Computed values

[DFT-HSE06] monoclinic hafnia, Ti_Hf center, M_tot = 1 μ_B at q = -1, M_tot = 2 μ_B at q = -2 (remark: the host also self-traps holes; such energies were too low in their lab check): vertical emission energy for radiative hole capture at charge state -2 = 4.40 eV
[LAK ΔSCF on r2SCAN geometries] a-In–Ga–Zn–O with cation ratio In:Ga:Zn = 1:2:1, In atom (neighbours O at 2.08, 2.10, 2.10, 2.16, 2.22 and 2.48 Å; nearest metal In at 3.20 Å), pristine structure from quench run 4 (remark: not checked against measurements; a learned potential made the glass): In 3d chemical shift in binding energy, referenced to the average of all In sites in the defect-free film = -0.32 eV